According to r²SCAN, a hafnium dopant on a vanadium site (Hf_V) (site 3 of 3) in monoclinic Ba2V3O9 (P21) (substitution level 1/6) (remark: doubtful: differences from other cells or methods may come from unequal k-meshes, smearings or other settings) has a largest on-site spin moment of 0.832 Bohr magnetons.